Ba2V3O9 [#4] by r²SCAN+U → K0 54 GPa